Computed values

KScBr4 in C2/c | r²SCAN+rVV10 shifted to the HSE06 gap | direct absorption onset at α = 1 μm⁻¹ 4.27 eV | theoretical onset–gap separation (E_onset − E_gap) 0.13 eV | direct absorption onset at α = 10 μm⁻¹ 4.53 eV | direct absorption coefficient at 589 nm 0.00 per μm | theoretical maximum power conversion efficiency of a 0.5 μm thick solar cell from direct absorption 0.0 %
K4MnF6 in R-3c | r²SCAN+U shifted to the HSE06 gap | direct absorption onset at α = 1 μm⁻¹ 7.07 eV | theoretical onset–gap separation (E_onset − E_gap) 2.13 eV | direct absorption onset at α = 10 μm⁻¹ 8.60 eV | direct absorption coefficient at 589 nm 0.00 per μm | theoretical maximum power conversion efficiency of a 0.5 μm thick solar cell from direct absorption 0.0 %
NaMnInBr4 in P2_1/m | r²SCAN+U+rVV10 shifted to the HSE06 gap | direct absorption onset at α = 1 μm⁻¹ 3.99 eV | theoretical onset–gap separation (E_onset − E_gap) 0.19 eV | direct absorption onset at α = 10 μm⁻¹ 4.20 eV | direct absorption coefficient at 589 nm 0.00 per μm | theoretical maximum power conversion efficiency of a 0.5 μm thick solar cell from direct absorption 0.0 %
lead iodate in Pbcn | r²SCAN+rVV10 shifted to the HSE06 gap | direct absorption onset at α = 1 μm⁻¹ 4.11 eV | theoretical onset–gap separation (E_onset − E_gap) 0.32 eV | direct absorption onset at α = 10 μm⁻¹ 4.54 eV | direct absorption coefficient at 589 nm 0.00 per μm | theoretical maximum power conversion efficiency of a 0.5 μm thick solar cell from direct absorption 0.0 %